Q: What does PBEsol give for orthorhombic Li₄Ag₂In (Fmm2)?
A: The mass per unit volume is 4.81 g/cm^3 and the density of states at the Fermi level is 0.28 per eV per atom.

Q: What does r2SCAN give for CaCoOS (P63mc)?
A: The mass per unit volume is 3.67 g/cm^3, the E_hull (compound itself excluded from the hull) is -3 meV per atom and the E_coh is 5.02 eV/atom.

Task: estimate the r²SCAN+rVV10 result for tetragonal Rb₂HgO₂ (P4₂/mcm).
Answer: mass per unit volume 4.68 g/cm^3, E_hull (compound itself excluded from the hull) 109 meV per atom and E_coh 2.70 eV/atom

Q: What does PBE give for orthorhombic La₃Pt₄Zn₄ (Immm)?
A: The mass per unit volume is 10.57 g/cm^3, the E_hull (compound itself excluded from the hull) is -29 meV per atom, the E_coh is 4.46 eV/atom and the density of states at the Fermi level is 0.52 per eV per atom.

Q: What does r2SCAN give for tetragonal CsNa₂VO₄ (I4̄2m)?
A: The mass per unit volume is 3.65 g/cm^3, the E_hull (compound itself excluded from the hull) is 31 meV per atom and the E_coh is 4.69 eV/atom.

Task: estimate the r²SCAN+rVV10 result for rhombohedral RbPt₂S₃ (R3̄m).
Answer: mass per unit volume 6.66 g/cm^3, E_hull (compound itself excluded from the hull) -49 meV per atom and E_coh 4.51 eV/atom

Task: estimate the r2SCAN result for monoclinic Rb₂PaF₇ (C2/c).
Answer: mass per unit volume 5.35 g/cm^3, E_hull (compound itself excluded from the hull) -42 meV per atom and E_coh 5.17 eV/atom

Q: What does r2SCAN give for cubic NaCrSe₂ (Fd3̄m)?
A: The mass per unit volume is 4.75 g/cm^3, the E_hull (compound itself excluded from the hull) is 26 meV per atom and the E_coh is 3.48 eV/atom.

Q: What does PBE give for YCCl (C2/m)?
A: The mass per unit volume is 3.42 g/cm^3, the E_hull (compound itself excluded from the hull) is 26 meV per atom, the E_coh is 5.78 eV/atom and the density of states at the Fermi level is 0.26 per eV per atom.

Task: estimate the r²SCAN+U result for monoclinic Mn(AsF₆)F₂ (C2).
Answer: mass per unit volume 3.76 g/cm^3 and E_hull (compound itself excluded from the hull) 71 meV per atom

Task: estimate the r2SCAN result for monoclinic Mn₃SiN₄ (P2₁).
Answer: mass per unit volume 4.93 g/cm^3, E_hull (compound itself excluded from the hull) 90 meV per atom, E_coh 4.91 eV/atom and density of states at the Fermi level 0.14 per eV per atom

In the lab, NaMnF3 (Pnma) shows a density of 3.48 g/cm³.
Task: estimate the r2SCAN result for rhombohedral NaMnF₃ (R3).
Answer: mass per unit volume 3.41 g/cm^3 and E_coh 4.31 eV/atom

Q: What does r²SCAN+rVV10 give for TlHgCl3 (Pnma)?
A: The mass per unit volume is 6.34 g/cm^3, the E_hull (compound itself excluded from the hull) is -15 meV per atom and the E_coh is 2.43 eV/atom.

Task: estimate the PBE result for cubic MgHfCo₄ (F4̄3m) (no spin).
Answer: mass per unit volume 9.33 g/cm^3, E_coh 4.88 eV/atom and density of states at the Fermi level 1.20 per eV per atom

Task: estimate the r2SCAN result for Heusler Li₂CaSn.
Answer: mass per unit volume 3.46 g/cm^3, E_hull (compound itself excluded from the hull) -53 meV per atom and E_coh 2.70 eV/atom

In the lab, CoO(OH) (heterogenite, R-3m) shows a density of 4.931 g/cm³ (calculated from X-ray cell).
Task: estimate the r²SCAN+rVV10 result for trigonal CoO(OH) (P3m1).
Answer: mass per unit volume 5.02 g/cm^3, E_hull (compound itself excluded from the hull) 54 meV per atom and E_coh 4.49 eV/atom

Q: What does r2SCAN give for PdSi2 (Fm-3m)?
A: The mass per unit volume is 5.63 g/cm^3, the E_coh is 4.62 eV/atom and the density of states at the Fermi level is 0.28 per eV per atom.

Task: estimate the r2SCAN result for orthorhombic Zr₂Co₂BeSi (Pmc2₁).
Answer: mass per unit volume 6.66 g/cm^3, E_coh 5.41 eV/atom and density of states at the Fermi level 0.40 per eV per atom

Q: What does r²SCAN+rVV10 give for rhombohedral BiAs₃Te₆ (R3̄m)?
A: The mass per unit volume is 6.63 g/cm^3, the E_hull (compound itself excluded from the hull) is 40 meV per atom and the E_coh is 2.71 eV/atom.

In the lab, BiSeI (Pnma) shows a density of 7.16 g/cm³ (298 K, X-ray).
Q: What does r²SCAN+D4 give for orthorhombic BiSeI (Pnma)?
A: The mass per unit volume is 6.82 g/cm^3 and the E_hull (compound itself excluded from the hull) is -14 meV per atom.

Task: estimate the r²SCAN+U result for tetragonal K₅Mn₃F₁₂ (P4/m).
Answer: mass per unit volume 3.15 g/cm^3 and E_hull (compound itself excluded from the hull) 5 meV per atom

Task: estimate the r2SCAN result for orthorhombic CuBS₂ (C222).
Answer: mass per unit volume 4.09 g/cm^3, E_hull (compound itself excluded from the hull) 26 meV per atom and E_coh 4.42 eV/atom

Task: estimate the r²SCAN+U result for Y4Fe3O12 (P-1).
Answer: mass per unit volume 5.37 g/cm^3 and E_hull (compound itself excluded from the hull) 47 meV per atom

Task: estimate the r2SCAN result for tetragonal ThCrAsN (P4/nmm).
Answer: mass per unit volume 8.30 g/cm^3, E_hull (compound itself excluded from the hull) -13 meV per atom, E_coh 5.55 eV/atom and density of states at the Fermi level 0.53 per eV per atom